[HSE] CaAg2S2 [I41/amd]: ΔHf = -0.96 eV atom⁻¹
[HSE06+D3] W2TiS5Te [Cm], +1% biaxial strain in the (001) plane: computed E_gap = 0.72 eV
[r²SCAN] In1 V1 W1 [P3m1]: V/N = 16.5 Å³ per atom
[PET-OMat-S+D3(BJ) (machine-learned potential)] Ag1 In2 Li1 Te4 [Aem2]: bulk modulus B0 = 32 GPa
[HSE12s] Ti6C [P-31m]: computed E_gap = 0.00 eV
[GGA-PBEsol] Ni6CoSi7 [P4/mmm]: V/N = 10.9 Å³ per atom
[GW (G0W0@r2SCAN)] coesite (SiO2) [C2/c], +2% biaxial strain in the (100) plane: computed E_gap = 8.82 eV [experiment: unstrained SiO2 (phase not stated): band gap 9.0 eV (300 K)]
[r2SCAN+rVV10] C1 Rh1 Y1 [P42/mmc]: average DOS within approximately ±0.2 eV of the Fermi level = 0.467 states/eV per atom
[rSCAN] CsCl-type CoSi, +1.6% uniaxial strain along [001], other dimensions held (remark: doubtful: the average over energy may be far from the value at the Fermi level itself, and can even change the other way): average DOS within approximately ±0.2 eV of the Fermi level = 0.493 states/eV per atom
[optB88-vdW] O3 Pb1 Zn2 [Immm]: V/N = 12.9 Å³ per atom
[r²SCAN] fluorite-type AmO2, +2.25% biaxial strain in the (001) plane: largest atomic spin magnetic moment = 5.378 μ_B, elastic strain energy = 14.95 meV atom⁻¹, mean in-plane stress (negative in compression) = 8.320 GPa
[HSE] In1 Pt2 Sb1 Ti2 [I-42d], +1.2% biaxial strain in the (001) plane: computed E_gap = 1.24 eV
[PET-OMat-S (machine-learned potential)] Ag1 Al1 Co1 Ti1 [I-4m2]: V/N = 14.7 Å³ per atom
[GGA-PBEsol] Co2Pt3 [R-3m]: V/N = 13.5 Å³ per atom
[HSE] Ag3 Ta5 [Cmm2]: average DOS within approximately ±0.2 eV of the Fermi level = 0.652 states/eV per atom
[HISS] Co1 Pd3 [I4/mmm]: computed E_gap = 0.00 eV
[r²SCAN] Mo1 Ta1 W4 [C2/m]: computed E_gap = 0.00 eV
[r²SCAN] Pt4NiAg [P4/mmm], spins alternating (110) planes (remark: doubtful: differences from other cells or methods may come from unequal k-meshes, smearings or other settings): average DOS within approximately ±0.4 eV of the Fermi level = 0.957 states/eV per atom
[HLE17] Ge1 O3 Ti1 [P4mm]: computed minimum vertical band gap = 2.730 eV
[r2SCAN+rVV10] C10H18Br2N4S2Sn [P-1], +1.2% uniaxial strain along [010] (remark: doubtful: the cells may differ in a second way, such as a distortion that only some of them made, so their differences needn't come from the stated change): electron effective mass = 2.45 m_e
[HISS] L12 Ni3In, +1.8% shear strain between [110] and [001]: magnetic moment per atom = 0.61 Bohr magnetons per atom
[GGA-PBEsol] Fe1 In1 Lu2 [P4/mmm], on the lattice of Sc2FeIn: average DOS within approximately ±0.2 eV of the Fermi level = 0.481 states/eV per atom, average electron speed at the Fermi level = 4.255 10⁵ m/s
[BEEF-vdW] Na4Cd4P2BiSb [Pm], +1.12% shear strain between [100] and [010]: elastic strain energy = 0.182 meV atom⁻¹, shear stress = 0.188 GPa
[TASK] Pt1 Te1 [R-3m]: average DOS within approximately ±0.2 eV of the Fermi level = 0.413 states/eV per atom, average electron speed at the Fermi level = 8.868 10⁵ m/s
[GGA-PBEsol] Bi2 Cl1 S4 Y1 [C2/m]: V/N = 23.5 Å³ per atom
[HSEsol] Ni2MoS2Se4 [P3m1], on the lattice of V2MoS2Se4: computed E_gap = 0.00 eV
[HSE06@PBE] MgCdMo2O8 [P2]: computed minimum vertical band gap = 4.188 eV
[rVV10] C20H12F2N4O4 [Cc] (remark: doubtful: the cells may differ in a second way, such as a distortion that only some of them made, so their differences needn't come from the stated change): electron effective mass = 5.09 m_e
[GGA-PBEsol] Tl2Te [P-3m1], +3% biaxial strain in the (0001) plane (remark: doubtful: it relaxed to a cell whose proportions differ from the given one's by over 8%): computed E_gap = 0.03 eV
[rev-vdW-DF2] Se6 Sn1 Ti2 [C2/m]: V/N = 23.9 Å³ per atom
[HSE] MnPd2PtNi4 [P4/mmm]: bulk modulus B0 = 140 GPa
[GGA-PBEsol] Fe3InSn2 [P6/mmm], at 12 GPa: V/N = 15.9 Å³ per atom